{"compound": "Cu3AsSe4", "space_group": "Pmm2, no. 25", "method": "DFT-HSE06", "remark": "doubtful: it includes the strain energy of another functional's geometry", "ΔE relative to the I-42m configuration [meV per atom]": 98.52}
{"compound": "Mg2CuGaSe4", "space_group": "C2, no. 5", "method": "DFT-r2SCAN", "ΔE relative to the I-42m configuration [meV per atom]": -3.346}
{"compound": "SrPbSn2O6", "space_group": "P4/nbm, no. 125", "method": "DFT-HSE06", "ΔE relative to the I-42m configuration [meV per atom]": 1.143}
{"compound": "Cs4SrCaMg2Bi4", "space_group": "Ama2", "method": "DFT-r2SCAN", "ΔE relative to the I-42m configuration [meV per atom]": 4.945}
{"compound": "HfTi2Pt4Sb4", "space_group": "C2, no. 5", "method": "DFT-PBEsol", "remark": "doubtful: it relaxed to a cell whose proportions differ from the given one's by over 8%", "ΔE relative to the I-42m configuration [meV per atom]": -3.082}
{"compound": "Ag3BiSe4", "space_group": "Pc, no. 7", "method": "DFT (LDA)", "remark": "doubtful: it includes the strain energy of another functional's geometry", "ΔE relative to the I-42m configuration [meV per atom]": 17.20}
{"compound": "AgZn2GaS4", "space_group": "Aem2, no. 39", "method": "DFT-r2SCAN", "ΔE relative to the I-42m configuration [meV per atom]": 22.72}
{"compound": "Ag2CuSbSe4", "space_group": "Pmm2, no. 25", "method": "PET-OMAD-S (machine-learned potential)", "ΔE relative to the I-42m configuration [meV per atom]": 59.34}